First-principles data

At the SevenNet-l3i5 (machine-learned potential) level, the (100) surface of IrNiGe2 (space group Pmn21) (5.4 Å film) shows a surface energy of 1.2 J/m².

At the PBEsol level, the (10-11) facet of FePt2Ni2 (space group R-3m) (6.9 Å thick layer) shows a surface energy of 2.3 J/m².

According to optB86b-vdW, the (100) facet of Lu2Pd2In (space group P4/mbm) (11.3 Å thick layer) (remark: doubtful: it includes the strain energy of another functional's geometry) has a surface energy of 1.5 J/m².

According to LDA, the (100) surface of InGa2Al2P5 (space group Imm2) (5.8 Å film) has a surface energy of 1.0 J/m².

According to LDA, the (10-10) facet of wurtzite ZnO (space group P63mc) (5.6 Å thick layer) (remark: doubtful: it includes the strain energy of another functional's geometry) has a surface energy of 1.0 J/m².

According to PET-OMAD-S (machine-learned potential), the (001) facet of TiSe (space group Pnma) (9.4 Å thick layer) has a surface energy of 1.0 J/m².

According to r2SCAN+rVV10, the (100) facet of TiMo2RuN2 (space group Imm2) (6.3 Å thick layer) (remark: doubtful: it includes the strain energy of another functional's geometry) has a surface energy of 2.2 J/m².

According to PBE, the (110) surface of B2 TiZn (space group Pm-3m) (8.8 Å film) (remark: doubtful: it includes the strain energy of another functional's geometry) has a surface energy of 2.1 J/m².

At the PBEsol level, the (010) facet of zeta-Fe2N-type W2C (9.1 Å thick layer) shows a surface energy of 3.5 J/m².

At the PBE level, the (111) surface of PdTe2 (space group Pa-3) (7.6 Å film) (remark: doubtful: it includes the strain energy of another functional's geometry) shows a surface energy of 0.4 J/m².

In experiments on Cd (phase not stated), the mean surface energy is 0.67 J/m² (573 K). At the LDA level, the (001) surface of Cd (space group I4/mmm) (4.3 Å film) (remark: doubtful: it includes the strain energy of another functional's geometry) shows a surface energy of 1.0 J/m².

At the MACE-MPA-0 (machine-learned potential) level, the (100) facet of Ti5NbN6 (space group C2/m) (6.4 Å thick layer) shows a surface energy of 1.4 J/m².

According to PET-MAD-S 1.6 (machine-learned potential), the (11-20) surface of PbCdSSe (space group P3m1) (8.1 Å film) has a surface energy of 0.3 J/m².

According to PBEsol, the (11-20) facet of AgInTe2 (space group R3m) (4.4 Å thick layer) has a surface energy of 0.3 J/m².

According to PBEsol, the (010) facet of Rh2O3(II)-type In2O3 (5.5 Å thick layer) has a surface energy of 1.4 J/m².

At the RPBE level, the (110) facet of chalcopyrite CuGaSe2 (space group I-42d) (8.0 Å thick layer) (remark: doubtful: it includes the strain energy of another functional's geometry) shows a surface energy of 0.2 J/m².